Computed values

Calculations on Ge2Te3 (C2) with DFT-HSE06 yield a calculated energy gap of 1.34 eV. With DFT-HSE06, we obtain for Ga2TeSe2 (I41md) a calculated energy gap of 2.52 eV. With DFT-HSE06, we obtain for double perovskite NbAlCa2O6 a calculated energy gap of 5.18 eV. Calculations on Be2CdSe3 (Fdd2) with r²SCAN+rVV10 yield a calculated energy gap of 2.90 eV. With DFT-r2SCAN, we obtain for RuLiO2 (Pnnm) a calculated energy gap of 0.00 eV. With r²SCAN+U, we obtain for ordered In0.5Ga0.5F3 (R-3) a calculated energy gap of 5.53 eV. With DFT-r2SCAN, we obtain for Sc2AsSe (P63/mmc) a calculated energy gap of 0.00 eV. With DFT-HSE06, we obtain for CdCu2GeSeS3 (Cm) a calculated energy gap of 1.46 eV. Calculations on AlZnAsSe (R3m) with HSE06+D3 yield a calculated energy gap of 2.56 eV. With DFT-HSE06, we obtain for GeSeS (I212121) a calculated energy gap of 2.71 eV. Calculations on zinc-blende beryllium polonide with DFT-HSE06 yield a calculated energy gap of 2.20 eV. Calculations on CaLiCl3 (Cmc21) with HSE06+D3 yield a calculated energy gap of 6.88 eV. With DFT-HSE06, we obtain for chalcopyrite BeSiAs2 (I-42d) a calculated energy gap of 1.64 eV. Calculations on BiSe2 (C2/m) with DFT-HSE06 yield a calculated energy gap of 1.24 eV. With DD-r²SCANH with spin-orbit coupling, we obtain for Na2ZnS2 (Ibam) a calculated energy gap of 4.61 eV. With DFT-HSE06, we obtain for AgCuHgGeS4 (I-4) a calculated energy gap of 1.04 eV.